Relaxed structures from a DFT study of these cases:
- a large monolayer island on the (211) surface of W (Im-3m); unreconstructed, the step along [01-1] (that of faces tilted towards (111)) and the step along [0-11] (that of faces tilted towards (100))
- the step along [-111] on the (211) surface of W (Im-3m); unreconstructed, one layer high
- the step along [01-1] (that of faces tilted towards (111)) on the (211) surface of W (Im-3m); unreconstructed, one layer high
- the step along [0-11] (that of faces tilted towards (100)) on the (211) surface of W (Im-3m); unreconstructed, one layer high

They can include metastable forms, forms that only their symmetry keeps from distorting, and reference structures, such as a clean host or a free molecule. Many lattices were held, and may come from another functional.

A slab (21 W atoms), relaxed in PBEsol:
21
Lattice="2.7336 0 0 0.9112 6.8188 0 0 0 28.9" pbc="T T F"
W 0.979 3.849 6.193
W 2.784 1.459 6.943
W 2.708 5.858 7.654
W 1.818 3.415 8.546
W 0.89 0.971 9.375
W 0.888 5.362 10.217
W 2.734 2.92 11.087
W 1.822 0.483 11.923
W 1.823 4.872 12.761
W 0.911 2.434 13.606
W 0 0 14.45
W 2.734 4.385 15.294
W 1.822 1.947 16.139
W 1.823 6.336 16.977
W 0.911 3.899 17.813
W 2.757 1.457 18.683
W 2.755 5.848 19.525
W 1.827 3.404 20.354
W 0.937 0.961 21.246
W 0.861 5.36 21.957
W 2.666 2.97 22.707

A slab (6 W atoms), relaxed in PBEsol:
6
Lattice="2.7336 0 0 0 4.464 0 0 0 18.4" pbc="T T F"
W 2.66 0 6.145
W 0.904 2.232 7.231
W 1.839 0 8.56
W 2.717 2.232 9.84
W 0.919 0 11.169
W 1.896 2.232 12.255

A slab (7 W atoms), relaxed in PBEsol:
7
Lattice="2.7336 0 0 0 4.464 0 0 0 19.7" pbc="T T F"
W 2.644 0 6.157
W 0.911 2.232 7.249
W 1.845 0 8.549
W 0 2.232 9.85
W 0.888 0 11.151
W 1.823 2.232 12.451
W 0.09 0 13.543

A slab (8 W atoms), relaxed in PBEsol:
8
Lattice="2.7336 0 0 0 4.464 0 0 0 21" pbc="T T F"
W 2.653 0 6.165
W 0.89 2.232 7.258
W 1.849 0 8.568
W 0.01 2.232 9.83
W 0.902 0 11.17
W 1.796 2.232 12.432
W 0.021 0 13.742
W 0.992 2.232 14.835

A slab (9 W atoms), relaxed in PBEsol:
9
Lattice="2.7336 0 0 0 4.464 0 0 0 22.3" pbc="T T F"
W 2.666 0 6.16
W 0.897 2.232 7.268
W 1.849 0 8.569
W 0.02 2.232 9.85
W 0.911 0 11.15
W 1.802 2.232 12.45
W 2.707 0 13.731
W 0.926 2.232 15.032
W 1.89 0 16.14

A slab (10 W atoms), relaxed in PBEsol:
10
Lattice="2.7336 0 0 0 4.464 0 0 0 23.6" pbc="T T F"
W 2.667 0 6.171
W 0.898 2.232 7.267
W 1.852 0 8.581
W 0.011 2.232 9.855
W 0.919 0 11.173
W 1.814 2.232 12.427
W 2.723 0 13.745
W 0.882 2.232 15.019
W 1.835 0 16.333
W 0.067 2.232 17.429

A slab (11 W atoms), relaxed in PBEsol:
11
Lattice="2.7336 0 0 0 4.464 0 0 0 24.9" pbc="T T F"
W 2.644 0 6.179
W 0.892 2.232 7.272
W 1.839 0 8.582
W 0.008 2.232 9.865
W 0.906 0 11.178
W 1.822 2.232 12.45
W 0.005 0 13.722
W 0.903 2.232 15.035
W 1.805 0 16.318
W 0.019 2.232 17.628
W 1.001 0 18.721

A slab (12 W atoms), relaxed in PBEsol:
12
Lattice="2.7336 0 0 0 4.464 0 0 0 26.2" pbc="T T F"
W 2.652 0 6.187
W 0.891 2.232 7.278
W 1.844 0 8.591
W 0.011 2.232 9.865
W 0.913 0 11.188
W 1.812 2.232 12.454
W 0.011 0 13.746
W 0.909 2.232 15.012
W 1.811 0 16.335
W 2.712 2.232 17.609
W 0.931 0 18.922
W 1.904 2.232 20.013

A slab (13 W atoms), relaxed in PBEsol:
13
Lattice="2.7336 0 0 0 4.464 0 0 0 27.5" pbc="T T F"
W 2.659 0 6.187
W 0.893 2.232 7.284
W 1.847 0 8.592
W 0.017 2.232 9.87
W 0.915 0 11.186
W 1.818 2.232 12.465
W 0 0 13.75
W 0.916 2.232 15.035
W 1.819 0 16.314
W 2.716 2.232 17.63
W 0.887 0 18.908
W 1.84 2.232 20.216
W 0.074 0 21.313

A slab (14 W atoms), relaxed in PBEsol:
14
Lattice="2.7336 0 0 0 4.464 0 0 0 28.8" pbc="T T F"
W 2.672 0 6.192
W 0.902 2.232 7.29
W 1.856 0 8.599
W 0.022 2.232 9.874
W 0.922 0 11.192
W 1.82 2.232 12.463
W 0.005 0 13.761
W 0.906 2.232 15.039
W 1.825 0 16.337
W 2.723 2.232 17.608
W 0.889 0 18.926
W 1.788 2.232 20.201
W 0.009 0 21.51
W 0.973 2.232 22.608

A slab (15 W atoms), relaxed in PBEsol:
15
Lattice="2.7336 0 0 0 4.464 0 0 0 30" pbc="T T F"
W 2.645 0 6.15
W 0.886 2.232 7.243
W 1.837 0 8.554
W 0.005 2.232 9.834
W 0.907 0 11.148
W 1.815 2.232 12.42
W 0.004 0 13.708
W 0.911 2.232 15
W 1.818 0 16.292
W 0.008 2.232 17.58
W 0.915 0 18.852
W 1.817 2.232 20.166
W 2.719 0 21.446
W 0.937 2.232 22.757
W 1.911 0 23.85

A slab (16 W atoms), relaxed in PBEsol:
16
Lattice="2.7336 0 0 0 4.464 0 0 0 31.3" pbc="T T F"
W 2.645 0 6.159
W 0.885 2.232 7.251
W 1.836 0 8.563
W 0.004 2.232 9.839
W 0.907 0 11.158
W 1.811 2.232 12.426
W 0.005 0 13.717
W 0.911 2.232 14.998
W 1.823 0 16.302
W 2.729 2.232 17.583
W 0.923 0 18.874
W 1.827 2.232 20.142
W 2.729 0 21.461
W 0.897 2.232 22.737
W 1.848 0 24.049
W 0.089 2.232 25.141

A slab (17 W atoms), relaxed in PBEsol:
17
Lattice="2.7336 0 0 0 4.464 0 0 0 32.6" pbc="T T F"
W 2.661 0 6.163
W 0.897 2.232 7.257
W 1.849 0 8.567
W 0.017 2.232 9.845
W 0.915 0 11.162
W 1.817 2.232 12.434
W 0.005 0 13.722
W 0.914 2.232 15.006
W 1.822 0 16.3
W 2.731 2.232 17.594
W 0.906 0 18.878
W 1.828 2.232 20.166
W 2.729 0 21.438
W 0.894 2.232 22.755
W 1.796 0 24.033
W 0.014 2.232 25.343
W 0.984 0 26.437

A slab (18 W atoms), relaxed in PBEsol:
18
Lattice="2.7336 0 0 0 4.464 0 0 0 33.9" pbc="T T F"
W 2.666 0 6.166
W 0.9 2.232 7.262
W 1.853 0 8.571
W 0.02 2.232 9.848
W 0.919 0 11.166
W 1.819 2.232 12.437
W 0.006 0 13.73
W 0.912 2.232 15.01
W 1.826 0 16.307
W 2.73 2.232 17.593
W 0.91 0 18.89
W 1.816 2.232 20.17
W 0.003 0 21.463
W 0.903 2.232 22.734
W 1.802 0 24.052
W 2.703 2.232 25.329
W 0.923 0 26.638
W 1.89 2.232 27.734

A slab (19 W atoms), relaxed in PBEsol:
19
Lattice="2.7336 0 0 0 4.464 0 0 0 35.2" pbc="T T F"
W 2.662 0 6.173
W 0.898 2.232 7.267
W 1.851 0 8.577
W 0.018 2.232 9.855
W 0.917 0 11.172
W 1.82 2.232 12.443
W 0.006 0 13.734
W 0.912 2.232 15.019
W 1.822 0 16.312
W 0 2.232 17.6
W 0.912 0 18.888
W 1.822 2.232 20.181
W 2.728 0 21.466
W 0.914 2.232 22.757
W 1.816 0 24.028
W 2.716 2.232 25.345
W 0.883 0 26.623
W 1.835 2.232 27.933
W 0.072 0 29.027

A slab (20 W atoms), relaxed in PBEsol:
20
Lattice="2.7336 0 0 0 4.464 0 0 0 36.5" pbc="T T F"
W 2.655 0 6.182
W 0.895 2.232 7.274
W 1.846 0 8.585
W 0.013 2.232 9.863
W 0.914 0 11.18
W 1.816 2.232 12.449
W 0.006 0 13.74
W 0.91 2.232 15.023
W 1.82 0 16.322
W 2.73 2.232 17.605
W 0.915 0 18.895
W 1.824 2.232 20.178
W 0.001 0 21.477
W 0.905 2.232 22.76
W 1.829 0 24.051
W 2.731 2.232 25.32
W 0.899 0 26.637
W 1.799 2.232 27.915
W 0.017 0 29.226
W 0.99 2.232 30.318

A slab (35 W atoms), relaxed in PBEsol:
35
Lattice="2.7336 0 0 0.9112 11.2341 0 0 0 29.4" pbc="T T F"
W 0.985 3.22 6.189
W 0.977 7.654 6.666
W 2.784 0.885 7.109
W 2.752 5.324 7.517
W 2.699 9.762 7.991
W 1.815 2.953 8.565
W 1.792 7.397 9.056
W 0.891 0.584 9.571
W 0.888 5.031 10.085
W 0.886 9.458 10.584
W 2.735 2.657 11.133
W 2.732 7.095 11.633
W 1.821 0.291 12.142
W 1.825 4.731 12.657
W 1.822 9.165 13.159
W 0.912 2.363 13.679
W 0.912 6.8 14.186
W 0 0 14.7
W 2.733 4.434 15.214
W 2.733 8.871 15.721
W 1.823 2.069 16.241
W 1.82 6.504 16.743
W 1.824 10.943 17.258
W 0.913 4.139 17.767
W 0.91 8.578 18.267
W 2.758 1.776 18.816
W 2.757 6.203 19.315
W 2.754 10.65 19.829
W 1.853 3.837 20.344
W 1.83 8.281 20.835
W 0.945 1.472 21.409
W 0.893 5.91 21.883
W 0.861 10.349 22.291
W 2.668 3.58 22.734
W 2.66 8.014 23.211

A slab (25 W atoms), relaxed in PBEsol:
25
Lattice="2.7336 0 0 0.9112 11.2341 0 0 0 24.3" pbc="T T F"
W 1.901 2.921 6.201
W 1.894 7.353 6.675
W 0.964 0.587 7.12
W 0.932 5.024 7.527
W 0.877 9.465 8
W 2.729 2.655 8.58
W 2.708 7.097 9.068
W 1.808 0.286 9.584
W 1.806 4.731 10.101
W 1.803 9.162 10.596
W 0.914 2.36 11.148
W 0.905 6.798 11.642
W 0 0 12.15
W 2.739 4.436 12.658
W 2.73 8.874 13.152
W 1.842 2.072 13.704
W 1.838 6.503 14.199
W 1.836 10.948 14.716
W 0.937 4.137 15.232
W 0.915 8.579 15.72
W 2.768 1.769 16.3
W 2.712 6.21 16.773
W 2.681 10.647 17.18
W 1.751 3.882 17.625
W 1.744 8.313 18.099

A slab (49 W atoms), relaxed in PBEsol:
49
Lattice="2.7336 0 0 0.9112 15.6769 0 0 0 29.6" pbc="T T F"
W 0.992 2.947 6.193
W 0.987 7.4 6.533
W 0.97 11.84 6.886
W 0.046 0.638 7.188
W 2.759 5.089 7.451
W 2.745 9.537 7.806
W 2.694 13.989 8.143
W 1.817 2.755 8.576
W 1.797 7.206 8.93
W 1.788 11.659 9.285
W 0.889 0.418 9.657
W 0.894 4.879 10.028
W 0.889 9.325 10.385
W 0.884 13.769 10.744
W 2.734 2.54 11.152
W 2.73 6.992 11.513
W 2.728 11.441 11.87
W 1.818 0.206 12.235
W 1.824 4.661 12.607
W 1.824 9.112 12.965
W 1.822 13.56 13.326
W 0.91 2.33 13.706
W 0.91 6.78 14.07
W 0.909 11.229 14.429
W 0 0 14.8
W 2.735 4.448 15.171
W 2.735 8.897 15.53
W 2.735 13.347 15.894
W 1.823 2.117 16.274
W 1.821 6.565 16.635
W 1.82 11.016 16.993
W 1.826 15.471 17.365
W 0.917 4.236 17.73
W 0.915 8.685 18.087
W 0.911 13.137 18.448
W 2.761 1.908 18.856
W 2.756 6.352 19.215
W 2.751 10.798 19.572
W 2.756 15.259 19.943
W 1.857 4.018 20.315
W 1.848 8.471 20.67
W 1.827 12.922 21.024
W 0.951 1.687 21.457
W 0.9 6.14 21.794
W 0.886 10.588 22.149
W 3.599 15.039 22.412
W 2.675 3.837 22.714
W 2.658 8.277 23.067
W 2.652 12.73 23.407

A slab (35 W atoms), relaxed in PBEsol:
35
Lattice="2.7336 0 0 0.9112 15.6769 0 0 0 24.5" pbc="T T F"
W 1.909 2.731 6.216
W 1.903 7.18 6.552
W 1.888 11.623 6.899
W 0.963 0.423 7.206
W 0.942 4.873 7.473
W 0.922 9.321 7.818
W 0.873 13.776 8.155
W 2.735 2.539 8.601
W 2.713 6.991 8.951
W 2.702 11.443 9.299
W 1.808 0.202 9.677
W 1.815 4.663 10.054
W 1.809 9.109 10.402
W 1.801 13.557 10.759
W 0.917 2.327 11.178
W 0.909 6.777 11.535
W 0.901 11.228 11.881
W 0 0 12.25
W 2.744 4.448 12.619
W 2.736 8.9 12.965
W 2.728 13.349 13.322
W 1.844 2.12 13.741
W 1.836 6.568 14.098
W 1.829 11.014 14.446
W 1.837 15.475 14.823
W 0.943 4.234 15.201
W 0.932 8.686 15.549
W 0.91 13.138 15.899
W 2.772 1.901 16.345
W 2.723 6.355 16.682
W 2.703 10.804 17.027
W 2.682 15.254 17.294
W 1.757 4.053 17.601
W 1.742 8.497 17.948
W 1.735 12.946 18.284

A slab (33 W atoms), relaxed in PBEsol:
33
Lattice="4.464 0 0 2.232 6.5073 0 0 0 29.3" pbc="T T F"
W 2.232 2.715 6.25
W 2.232 5.38 6.695
W 4.464 1.567 7.144
W 4.464 4.225 7.602
W 2.232 0.365 8.032
W 2.232 3.046 8.704
W 2.232 5.729 9.221
W 4.464 1.904 9.759
W 4.464 4.586 10.305
W 2.232 0.75 10.847
W 2.232 3.438 11.414
W 2.232 6.122 11.948
W 4.464 2.295 12.489
W 4.464 4.981 13.032
W 2.232 1.148 13.572
W 2.232 3.83 14.111
W 0 0 14.65
W 4.464 2.678 15.189
W 4.464 5.359 15.728
W 2.232 1.527 16.268
W 2.232 4.212 16.811
W 4.464 0.385 17.352
W 4.464 3.07 17.886
W 4.464 5.758 18.453
W 2.232 1.921 18.995
W 2.232 4.604 19.541
W 4.464 0.778 20.079
W 4.464 3.461 20.596
W 4.464 6.142 21.268
W 2.232 2.282 21.698
W 2.232 4.941 22.156
W 4.464 1.127 22.605
W 4.464 3.793 23.05

A slab (24 W atoms), relaxed in PBEsol:
24
Lattice="4.464 0 0 2.232 6.5073 0 0 0 24.5" pbc="T T F"
W 2.232 1.751 6.284
W 2.232 4.415 6.727
W 4.464 0.603 7.179
W 4.464 3.262 7.644
W 4.464 5.913 8.073
W 2.232 2.09 8.741
W 2.232 4.774 9.264
W 4.464 0.947 9.801
W 4.464 3.631 10.345
W 4.464 6.305 10.879
W 2.232 2.476 11.448
W 2.232 5.168 11.981
W 4.464 1.34 12.519
W 4.464 4.032 13.052
W 2.232 0.202 13.621
W 2.232 2.876 14.155
W 2.232 5.56 14.699
W 4.464 1.733 15.236
W 4.464 4.418 15.759
W 2.232 0.594 16.427
W 2.232 3.246 16.856
W 2.232 5.904 17.321
W 4.464 2.093 17.773
W 4.464 4.756 18.216

A slab (47 W atoms), relaxed in PBEsol:
47
Lattice="4.464 0 0 2.232 9.2027 0 0 0 29.6" pbc="T T F"
W 2.232 2.234 6.27
W 2.232 4.91 6.567
W 2.232 7.604 6.918
W 4.464 1.12 7.218
W 4.464 3.81 7.523
W 4.464 6.5 7.882
W 4.464 9.166 8.178
W 2.232 2.692 8.703
W 2.232 5.389 9.058
W 2.232 8.105 9.424
W 4.464 1.605 9.81
W 4.464 4.319 10.202
W 4.464 7.024 10.571
W 2.232 0.52 10.959
W 2.232 3.24 11.374
W 2.232 5.953 11.751
W 2.232 8.66 12.122
W 4.464 2.162 12.511
W 4.464 4.877 12.888
W 4.464 7.584 13.275
W 2.232 1.08 13.658
W 2.232 3.787 14.037
W 2.232 6.497 14.418
W 0 0 14.8
W 4.464 2.706 15.182
W 4.464 5.416 15.563
W 4.464 8.122 15.942
W 2.232 1.619 16.325
W 2.232 4.326 16.712
W 2.232 7.041 17.089
W 4.464 0.543 17.478
W 4.464 3.25 17.849
W 4.464 5.963 18.226
W 4.464 8.682 18.641
W 2.232 2.179 19.029
W 2.232 4.884 19.398
W 2.232 7.598 19.79
W 4.464 1.098 20.176
W 4.464 3.813 20.542
W 4.464 6.511 20.897
W 2.232 0.037 21.422
W 2.232 2.703 21.718
W 2.232 5.393 22.077
W 2.232 8.083 22.382
W 4.464 1.598 22.682
W 4.464 4.293 23.033
W 4.464 6.969 23.33

A slab (34 W atoms), relaxed in PBEsol:
34
Lattice="4.464 0 0 2.232 9.2027 0 0 0 24.6" pbc="T T F"
W 2.232 1.419 6.258
W 2.232 4.097 6.549
W 2.232 6.787 6.9
W 4.464 0.305 7.208
W 4.464 2.996 7.51
W 4.464 5.687 7.872
W 4.464 8.355 8.171
W 2.232 1.882 8.694
W 2.232 4.579 9.045
W 2.232 7.294 9.416
W 4.464 0.797 9.804
W 4.464 3.512 10.196
W 4.464 6.22 10.558
W 4.464 8.919 10.946
W 2.232 2.425 11.361
W 2.232 5.138 11.742
W 2.232 7.852 12.102
W 4.464 1.351 12.498
W 4.464 4.065 12.858
W 4.464 6.778 13.239
W 2.232 0.284 13.654
W 2.232 2.983 14.042
W 2.232 5.691 14.404
W 2.232 8.406 14.796
W 4.464 1.908 15.184
W 4.464 4.624 15.555
W 4.464 7.32 15.906
W 2.232 0.847 16.429
W 2.232 3.516 16.728
W 2.232 6.207 17.09
W 2.232 8.898 17.392
W 4.464 2.416 17.7
W 4.464 5.105 18.051
W 4.464 7.783 18.342

A slab (61 W atoms), relaxed in PBEsol:
61
Lattice="4.464 0 0 2.232 11.9155 0 0 0 29.7" pbc="T T F"
W 2.232 1.976 6.249
W 2.232 4.656 6.47
W 2.232 7.344 6.744
W 2.232 10.061 7.017
W 4.464 0.872 7.229
W 4.464 3.576 7.458
W 4.464 6.28 7.734
W 4.464 8.987 8.027
W 4.464 11.668 8.228
W 2.232 2.496 8.667
W 2.232 5.204 8.949
W 2.232 7.918 9.225
W 2.232 10.638 9.506
W 4.464 1.44 9.807
W 4.464 4.165 10.122
W 4.464 6.884 10.406
W 4.464 9.603 10.689
W 2.232 0.395 10.989
W 2.232 3.123 11.324
W 2.232 5.848 11.622
W 2.232 8.566 11.903
W 2.232 11.285 12.188
W 4.464 2.084 12.494
W 4.464 4.81 12.785
W 4.464 7.532 13.074
W 4.464 10.248 13.373
W 2.232 1.042 13.674
W 2.232 3.759 13.971
W 2.232 6.477 14.261
W 2.232 9.199 14.552
W 0 0 14.85
W 4.464 2.716 15.148
W 4.464 5.438 15.439
W 4.464 8.157 15.729
W 4.464 10.874 16.026
W 2.232 1.667 16.327
W 2.232 4.384 16.626
W 2.232 7.106 16.915
W 2.232 9.832 17.206
W 4.464 0.631 17.512
W 4.464 3.349 17.797
W 4.464 6.068 18.078
W 4.464 8.793 18.376
W 4.464 11.52 18.711
W 2.232 2.313 19.011
W 2.232 5.032 19.294
W 2.232 7.751 19.578
W 2.232 10.475 19.893
W 4.464 1.278 20.194
W 4.464 3.998 20.475
W 4.464 6.712 20.751
W 4.464 9.42 21.033
W 2.232 0.247 21.472
W 2.232 2.929 21.673
W 2.232 5.636 21.966
W 2.232 8.34 22.242
W 2.232 11.043 22.471
W 4.464 1.854 22.683
W 4.464 4.572 22.956
W 4.464 7.259 23.23
W 4.464 9.94 23.451

A slab (44 W atoms), relaxed in PBEsol:
44
Lattice="4.464 0 0 2.232 11.9155 0 0 0 24.7" pbc="T T F"
W 2.232 1.244 6.264
W 2.232 3.925 6.484
W 2.232 6.615 6.752
W 2.232 9.322 7.021
W 4.464 0.138 7.243
W 4.464 2.84 7.475
W 4.464 5.546 7.744
W 4.464 8.256 8.036
W 4.464 10.939 8.248
W 2.232 1.766 8.685
W 2.232 4.473 8.963
W 2.232 7.184 9.237
W 2.232 9.905 9.52
W 4.464 0.71 9.827
W 4.464 3.436 10.144
W 4.464 6.159 10.419
W 4.464 8.878 10.695
W 4.464 11.589 11
W 2.232 2.39 11.341
W 2.232 5.111 11.638
W 2.232 7.834 11.912
W 2.232 10.56 12.19
W 4.464 1.355 12.51
W 4.464 4.081 12.788
W 4.464 6.804 13.062
W 4.464 9.526 13.359
W 2.232 0.327 13.7
W 2.232 3.037 14.005
W 2.232 5.756 14.281
W 2.232 8.479 14.556
W 2.232 11.205 14.873
W 4.464 2.01 15.18
W 4.464 4.732 15.463
W 4.464 7.442 15.737
W 4.464 10.149 16.015
W 2.232 0.976 16.452
W 2.232 3.66 16.664
W 2.232 6.37 16.956
W 2.232 9.076 17.225
W 2.232 11.778 17.457
W 4.464 2.594 17.679
W 4.464 5.301 17.948
W 4.464 7.991 18.216
W 4.464 10.672 18.436

A slab (74 W atoms), relaxed in PBEsol:
74
Lattice="4.464 0 0 2.232 14.6361 0 0 0 29.6" pbc="T T F"
W 2.232 3.166 6.28
W 2.232 5.858 6.449
W 2.232 8.541 6.675
W 2.232 11.25 6.911
W 2.232 13.984 7.124
W 4.464 2.079 7.279
W 4.464 4.791 7.458
W 4.464 7.5 7.684
W 4.464 10.214 7.928
W 4.464 12.927 8.151
W 2.232 0.976 8.292
W 2.232 3.727 8.688
W 2.232 6.444 8.92
W 2.232 9.161 9.149
W 2.232 11.876 9.37
W 2.232 14.611 9.598
W 4.464 2.697 9.841
W 4.464 5.429 10.107
W 4.464 8.151 10.344
W 4.464 10.877 10.579
W 4.464 13.598 10.8
W 2.232 1.675 11.049
W 2.232 4.41 11.329
W 2.232 7.139 11.577
W 2.232 9.864 11.808
W 2.232 12.589 12.039
W 4.464 0.673 12.267
W 4.464 3.395 12.518
W 4.464 6.126 12.756
W 4.464 8.854 12.998
W 4.464 11.581 13.236
W 4.464 14.3 13.478
W 2.232 2.375 13.72
W 2.232 5.097 13.965
W 2.232 7.826 14.202
W 2.232 10.553 14.444
W 2.232 13.277 14.682
W 4.464 1.359 14.918
W 4.464 4.083 15.156
W 4.464 6.81 15.398
W 4.464 9.539 15.635
W 4.464 12.262 15.88
W 2.232 0.336 16.122
W 2.232 3.056 16.364
W 2.232 5.782 16.602
W 2.232 8.51 16.844
W 2.232 11.241 17.082
W 2.232 13.963 17.333
W 4.464 2.047 17.561
W 4.464 4.772 17.792
W 4.464 7.497 18.023
W 4.464 10.226 18.271
W 4.464 12.961 18.551
W 2.232 1.039 18.8
W 2.232 3.759 19.021
W 2.232 6.485 19.256
W 2.232 9.207 19.493
W 2.232 11.939 19.759
W 4.464 0.025 20.002
W 4.464 2.76 20.23
W 4.464 5.475 20.451
W 4.464 8.192 20.68
W 4.464 10.909 20.912
W 4.464 13.66 21.308
W 2.232 1.709 21.449
W 2.232 4.422 21.672
W 2.232 7.136 21.916
W 2.232 9.846 22.142
W 2.232 12.557 22.321
W 4.464 0.652 22.476
W 4.464 3.386 22.689
W 4.464 6.095 22.925
W 4.464 8.778 23.151
W 4.464 11.47 23.32

A slab (54 W atoms), relaxed in PBEsol:
54
Lattice="4.464 0 0 2.232 14.6361 0 0 0 24.8" pbc="T T F"
W 2.232 1.121 6.289
W 2.232 3.811 6.458
W 2.232 6.497 6.68
W 2.232 9.206 6.908
W 2.232 11.937 7.121
W 4.464 0.037 7.29
W 4.464 2.748 7.472
W 4.464 5.455 7.692
W 4.464 8.173 7.929
W 4.464 10.89 8.154
W 4.464 13.575 8.306
W 2.232 1.689 8.701
W 2.232 4.403 8.93
W 2.232 7.118 9.155
W 2.232 9.836 9.372
W 2.232 12.571 9.606
W 4.464 0.66 9.859
W 4.464 3.392 10.126
W 4.464 6.114 10.354
W 4.464 8.841 10.578
W 4.464 11.566 10.798
W 4.464 14.279 11.056
W 2.232 2.368 11.343
W 2.232 5.094 11.59
W 2.232 7.82 11.809
W 2.232 10.549 12.037
W 2.232 13.277 12.265
W 4.464 1.359 12.535
W 4.464 4.087 12.763
W 4.464 6.816 12.991
W 4.464 9.542 13.21
W 4.464 12.268 13.457
W 2.232 0.357 13.744
W 2.232 3.07 14.002
W 2.232 5.796 14.222
W 2.232 8.522 14.446
W 2.232 11.245 14.674
W 2.232 13.976 14.941
W 4.464 2.065 15.194
W 4.464 4.8 15.428
W 4.464 7.518 15.645
W 4.464 10.233 15.87
W 4.464 12.947 16.099
W 2.232 1.061 16.494
W 2.232 3.746 16.646
W 2.232 6.463 16.871
W 2.232 9.181 17.108
W 2.232 11.888 17.328
W 2.232 14.599 17.51
W 4.464 2.699 17.679
W 4.464 5.43 17.892
W 4.464 8.139 18.12
W 4.464 10.825 18.342
W 4.464 13.515 18.511

A slab (23 W atoms), relaxed in PBEsol:
23
Lattice="4.464 0 0 2.232 4.7348 0 0 0 28.4" pbc="T T F"
W 2.232 4.233 6.212
W 4.464 2.029 6.847
W 4.464 4.732 7.473
W 2.232 2.63 8.21
W 4.464 0.555 9.012
W 4.464 3.177 9.744
W 2.232 1.059 10.482
W 2.232 3.683 11.217
W 4.464 1.582 11.976
W 4.464 4.215 12.711
W 2.232 2.111 13.449
W 0 0 14.2
W 4.464 2.624 14.951
W 2.232 0.52 15.689
W 2.232 3.153 16.424
W 4.464 1.052 17.183
W 4.464 3.676 17.918
W 2.232 1.558 18.656
W 2.232 4.18 19.388
W 4.464 2.105 20.19
W 2.232 0.003 20.927
W 2.232 2.706 21.553
W 4.464 0.501 22.188

A slab (17 W atoms), relaxed in PBEsol:
17
Lattice="4.464 0 0 2.232 4.7348 0 0 0 23.9" pbc="T T F"
W 2.232 2.653 6.197
W 4.464 0.455 6.83
W 4.464 3.16 7.458
W 2.232 1.057 8.196
W 2.232 3.714 8.994
W 4.464 1.598 9.729
W 4.464 4.211 10.471
W 2.232 2.1 11.202
W 0 0 11.95
W 4.464 2.634 12.698
W 2.232 0.524 13.429
W 2.232 3.137 14.171
W 4.464 1.02 14.906
W 4.464 3.678 15.704
W 2.232 1.575 16.442
W 2.232 4.28 17.07
W 4.464 2.082 17.703

A slab (37 W atoms), relaxed in PBEsol:
37
Lattice="4.464 0 0 2.232 7.4026 0 0 0 29.1" pbc="T T F"
W 2.232 3.334 6.196
W 2.232 5.976 6.621
W 4.464 1.278 7.024
W 4.464 4.006 7.394
W 4.464 6.72 7.838
W 2.232 2.02 8.338
W 2.232 4.744 8.851
W 4.464 0.031 9.319
W 4.464 2.715 9.806
W 4.464 5.402 10.261
W 2.232 0.674 10.744
W 2.232 3.363 11.224
W 2.232 6.06 11.698
W 4.464 1.348 12.179
W 4.464 4.046 12.648
W 4.464 6.732 13.117
W 2.232 2.023 13.589
W 2.232 4.714 14.073
W 0 0 14.55
W 4.464 2.689 15.027
W 4.464 5.379 15.511
W 2.232 0.67 15.983
W 2.232 3.357 16.452
W 2.232 6.055 16.921
W 4.464 1.342 17.402
W 4.464 4.039 17.876
W 4.464 6.729 18.356
W 2.232 2.001 18.839
W 2.232 4.688 19.294
W 2.232 7.372 19.781
W 4.464 2.658 20.249
W 4.464 5.383 20.762
W 2.232 0.683 21.262
W 2.232 3.397 21.706
W 2.232 6.124 22.076
W 4.464 1.426 22.479
W 4.464 4.069 22.904

A slab (27 W atoms), relaxed in PBEsol:
27
Lattice="4.464 0 0 2.232 7.4026 0 0 0 24.4" pbc="T T F"
W 2.232 1.969 6.227
W 2.232 4.617 6.649
W 2.232 7.322 7.05
W 4.464 2.649 7.423
W 4.464 5.37 7.868
W 2.232 0.669 8.374
W 2.232 3.395 8.88
W 2.232 6.082 9.345
W 4.464 1.363 9.833
W 4.464 4.048 10.289
W 4.464 6.724 10.782
W 2.232 2.016 11.263
W 2.232 4.708 11.729
W 0 0 12.2
W 4.464 2.695 12.671
W 4.464 5.387 13.137
W 2.232 0.679 13.618
W 2.232 3.355 14.111
W 2.232 6.04 14.567
W 4.464 1.321 15.055
W 4.464 4.008 15.52
W 4.464 6.733 16.026
W 2.232 2.032 16.532
W 2.232 4.754 16.977
W 4.464 0.08 17.35
W 4.464 2.786 17.751
W 4.464 5.433 18.173

A slab (51 W atoms), relaxed in PBEsol:
51
Lattice="4.464 0 0 2.232 10.1057 0 0 0 29.4" pbc="T T F"
W 2.232 2.957 6.2
W 2.232 5.565 6.497
W 2.232 8.317 6.84
W 4.464 0.921 7.123
W 4.464 3.676 7.375
W 4.464 6.391 7.685
W 4.464 9.126 8.043
W 2.232 1.725 8.397
W 2.232 4.475 8.795
W 2.232 7.18 9.119
W 2.232 9.891 9.473
W 4.464 2.487 9.834
W 4.464 5.2 10.168
W 4.464 7.902 10.5
W 2.232 0.497 10.869
W 2.232 3.204 11.224
W 2.232 5.921 11.575
W 2.232 8.631 11.911
W 4.464 1.236 12.268
W 4.464 3.949 12.611
W 4.464 6.66 12.956
W 4.464 9.369 13.3
W 2.232 1.975 13.647
W 2.232 4.687 14.003
W 2.232 7.398 14.351
W 0 0 14.7
W 4.464 2.707 15.049
W 4.464 5.419 15.397
W 4.464 8.131 15.753
W 2.232 0.736 16.1
W 2.232 3.446 16.444
W 2.232 6.157 16.789
W 2.232 8.87 17.132
W 4.464 1.475 17.489
W 4.464 4.184 17.825
W 4.464 6.902 18.176
W 4.464 9.609 18.531
W 2.232 2.204 18.9
W 2.232 4.905 19.232
W 2.232 7.618 19.566
W 4.464 0.215 19.927
W 4.464 2.926 20.281
W 4.464 5.631 20.605
W 4.464 8.38 21.003
W 2.232 0.98 21.357
W 2.232 3.715 21.715
W 2.232 6.43 22.025
W 2.232 9.185 22.277
W 4.464 1.789 22.56
W 4.464 4.541 22.903
W 4.464 7.149 23.2
